{"formula": "I4/mmm In(101) on top of Pnma SrZnO2(001)", "xc": "r2SCAN+rVV10", "shortest distance across [Å]": 2.23, "interface dipole [eV]": 0.99}
{"formula": "Cmcm SrSn(010) on top of P4mm BaTiO3(110)", "xc": "r2SCAN+rVV10", "shortest distance across [Å]": 2.31, "interface dipole [eV]": -1.57}
{"formula": "Fm-3m Pd(111) on top of R-3m RbErS2(10-14)", "xc": "r2SCAN+rVV10", "shortest distance across [Å]": 2.39, "interface dipole [eV]": 2.06}
{"formula": "Pm-3n Mo3Ge(100) on Fm-3m MgSe(100)", "xc": "r2SCAN+rVV10", "shortest distance across [Å]": 2.49, "interface dipole [eV]": 0.61}
{"formula": "Cmc21 MoP2(111) on top of R-3m YOF(0001)", "xc": "r2SCAN+rVV10", "shortest distance across [Å]": 2.21, "interface dipole [eV]": 0.85}
{"formula": "Pnma NiGe(001) on top of Fm-3m Li2Se(111)", "xc": "r2SCAN+rVV10", "shortest distance across [Å]": 2.54, "interface dipole [eV]": 1.47}
{"formula": "P4/mbm Nb3Si2(110) on F-43m GaAs(110)", "xc": "r2SCAN+rVV10", "shortest distance across [Å]": 2.34, "interface dipole [eV]": 0.01}
{"formula": "Pm-3m NiAl(110) on R-3m MgCN2(11-20)", "xc": "r2SCAN+rVV10", "shortest distance across [Å]": 2.06, "interface dipole [eV]": 1.21}
{"formula": "Fm-3m Ir(111) on Pnma Sr2Ge(010)", "xc": "r2SCAN+rVV10", "shortest distance across [Å]": 2.52, "interface dipole [eV]": 3.37}
{"formula": "I4/mmm NbGa3(101) on top of P63mc ZnS(10-10) [4H polytype]", "xc": "r2SCAN+rVV10", "shortest distance across [Å]": 2.36, "interface dipole [eV]": -0.66}
{"formula": "Pnma MoGe2(100) on P63mc CdS(10-10)", "xc": "r2SCAN+rVV10", "shortest distance across [Å]": 2.39, "interface dipole [eV]": 0.19}
{"formula": "P63/mmc WB2(10-12) on top of Fm-3m MgO(100)", "xc": "r2SCAN+rVV10", "shortest distance across [Å]": 2.12, "interface dipole [eV]": 1.73}
{"formula": "P63/mmc V2AlC(0001) on top of Pbcm CaNb2O4(010)", "xc": "r2SCAN+rVV10", "shortest distance across [Å]": 3.04, "interface dipole [eV]": 2.54}
{"formula": "P4/nmm CuMnAs(100) on Pmn21 AgCu2PS4(010)", "xc": "r2SCAN+rVV10", "shortest distance across [Å]": 2.30, "interface dipole [eV]": -0.70}
{"formula": "P42/mnm IrO2(110) on top of P21/c Ag2SiS3(001)", "xc": "r2SCAN+rVV10", "shortest distance across [Å]": 2.27, "interface dipole [eV]": 0.61}
{"formula": "Pm-3n V3Sb(110) on top of F-43m CdS(110)", "xc": "r2SCAN+rVV10", "shortest distance across [Å]": 2.31, "interface dipole [eV]": -1.12}
{"formula": "Fm-3m NiSi2(111) on P-3m1 Nd2O3(0001)", "xc": "r2SCAN+rVV10", "shortest distance across [Å]": 1.78, "interface dipole [eV]": 2.90}
{"formula": "Pmmn TaNi3(001) on top of P63/mmc WS2(0001)", "xc": "r2SCAN+rVV10", "shortest distance across [Å]": 2.17, "interface dipole [eV]": 0.24}
{"formula": "Pnma IrSi(101) on top of Fm-3m PbS(100)", "xc": "r2SCAN+rVV10", "shortest distance across [Å]": 2.19, "interface dipole [eV]": 1.04}
{"formula": "R32 Ni3Se2(10-11) on top of C2/m Al2O3(100)", "xc": "r2SCAN+rVV10", "shortest distance across [Å]": 3.06, "interface dipole [eV]": 0.04}
{"formula": "I4/mmm Y2BiO2(001) on top of Cmc21 Cs2Se3(010)", "xc": "r2SCAN+rVV10", "shortest distance across [Å]": 2.71, "interface dipole [eV]": 2.46}
{"formula": "I41md TaP(001) on top of R-3 MgPdF6(11-20)", "xc": "r2SCAN+rVV10", "shortest distance across [Å]": 1.89, "interface dipole [eV]": -3.23}
{"formula": "Pm-3m MgAg(111) on top of R-3m Sr2NBr(0001)", "xc": "r2SCAN+rVV10", "shortest distance across [Å]": 2.61, "interface dipole [eV]": -0.38}
{"formula": "P63/mmc AuSn(10-10) on top of P4mm BaTiO3(100)", "xc": "r2SCAN+rVV10", "shortest distance across [Å]": 2.13, "interface dipole [eV]": 0.09}